When YTa(PO4)2(SO4) (space group Cc) is calculated with DFT-r2SCAN, the powder d is 1.32 pm/V, the largest d with pump and harmonic polarised alike is 1.95 pm/V and the Miller ratio is 0.242 pm/V.
We ran DFT-r2SCAN on Cu2CdSiSeS3 (space group Cm) and found that its powder d is 10.7 pm/V, its largest d with pump and harmonic polarised alike is 23.2 pm/V and its Miller ratio is 0.046 pm/V.
We ran DFT-r2SCAN on Ba2CdAs2 (space group Cmc21) and found that its powder d is 11.3 pm/V, its largest d with pump and harmonic polarised alike is 19.0 pm/V and its Miller ratio is 0.019 pm/V.
When HP-bismuth(III) oxide is calculated with DFT-r2SCAN, the powder d is 9.24 pm/V, the largest d with pump and harmonic polarised alike is 20.9 pm/V and the Miller ratio is 0.059 pm/V.
We ran DFT-r2SCAN on Bi6TiV2O16 (space group C2) and found that its powder d is 2.45 pm/V, its largest d with pump and harmonic polarised alike is 4.00 pm/V and its Miller ratio is 0.028 pm/V.
When La3Si6N11 (space group P4bm) is calculated with DFT-r2SCAN, the powder d is 3.69 pm/V, the largest d with pump and harmonic polarised alike is 4.24 pm/V and the Miller ratio is 0.053 pm/V.
We ran DFT-r2SCAN on CaZr(AsO4)2 (space group I-4m2) and found that its powder d is 2.44 pm/V, its largest d with pump and harmonic polarised alike is 3.33 pm/V and its Miller ratio is 0.133 pm/V.
When half-Heusler ZrNiGe (space group F-43m) is calculated with DFT-r2SCAN, the powder d is 146 pm/V, the largest d with pump and harmonic polarised alike is 200 pm/V, the refractive index is 4.292 and the Miller ratio is 0.028 pm/V.
We ran DFT-r2SCAN on La4Bi2O9 (space group P1) and found that its powder d is 4.74 pm/V, its largest d with pump and harmonic polarised alike is 8.65 pm/V and its Miller ratio is 0.163 pm/V.
When ZnTeO4 (space group Pnc2) is calculated with DFT-r2SCAN, the powder d is 6.06 pm/V, the largest d with pump and harmonic polarised alike is 7.20 pm/V and the Miller ratio is 0.139 pm/V.
We ran DFT-r2SCAN on AgPd(BF4)F2 (space group P1) and found that its powder d is 25.7 pm/V, its largest d with pump and harmonic polarised alike is 56.1 pm/V and its Miller ratio is 3.597 pm/V.
When zincblende zinc oxide is calculated with DFT-r2SCAN, the powder d is 17.6 pm/V, the largest d with pump and harmonic polarised alike is 24.0 pm/V, the refractive index is 2.123 and the Miller ratio is 0.408 pm/V. In the lab, ZnO (P63mc) shows a refractive index of 2.01 (average index).
We ran DFT-r2SCAN on Be2SnGeP4 (space group I-4) and found that its powder d is 26.9 pm/V, its largest d with pump and harmonic polarised alike is 36.8 pm/V and its Miller ratio is 0.040 pm/V.
When Cu4ZrS4 (space group I-42m) is calculated with DFT-r2SCAN, the powder d is 57.8 pm/V, the largest d with pump and harmonic polarised alike is 79.0 pm/V and the Miller ratio is 0.161 pm/V.
We ran DFT-r2SCAN on betaII-lithium zinc silicate and found that its powder d is 0.32 pm/V, its largest d with pump and harmonic polarised alike is 0.72 pm/V and its Miller ratio is 0.049 pm/V.
When BaGaF5 (space group P212121) is calculated with DFT-r2SCAN, the powder d is 0.09 pm/V, the largest d with pump and harmonic polarised alike is 0.12 pm/V and the Miller ratio is 0.036 pm/V.
When Ag3(SeO4)F (space group P-43m) is calculated with DFT-r2SCAN, the powder d is 7.78 pm/V, the largest d with pump and harmonic polarised alike is 10.6 pm/V, the refractive index is 1.998 and the Miller ratio is 0.290 pm/V.
We ran DFT-r2SCAN on Nb12MoO33 (space group P1) and found that its powder d is 0.61 pm/V, its largest d with pump and harmonic polarised alike is 0.88 pm/V and its Miller ratio is 0.009 pm/V.
When BaSrHfZrO6 (space group P21) is calculated with DFT-r2SCAN, the powder d is 0.15 pm/V, the largest d with pump and harmonic polarised alike is 0.26 pm/V and the Miller ratio is 0.004 pm/V.
When Be2Ge2As3P (space group C2) is calculated with DFT-r2SCAN, the powder d is 39.5 pm/V, the largest d with pump and harmonic polarised alike is 61.5 pm/V and the Miller ratio is 0.043 pm/V.
We ran DFT-r2SCAN on Y2MgS4 (space group Cmc21) and found that its powder d is 4.14 pm/V, its largest d with pump and harmonic polarised alike is 7.32 pm/V and its Miller ratio is 0.034 pm/V.
We ran DFT-r2SCAN on Ba2MoO5 (space group I4mm) and found that its powder d is 1.35 pm/V, its largest d with pump and harmonic polarised alike is 2.01 pm/V and its Miller ratio is 0.094 pm/V.
We ran DFT-r2SCAN on SrSiP2 (space group I-42d) and found that its powder d is 22.6 pm/V, its largest d with pump and harmonic polarised alike is 30.9 pm/V and its Miller ratio is 0.054 pm/V.
When LiBrO4·3H2O (space group P63mc) is calculated with DFT-r2SCAN, the powder d is 0.79 pm/V, the largest d with pump and harmonic polarised alike is 0.92 pm/V and the Miller ratio is 0.257 pm/V.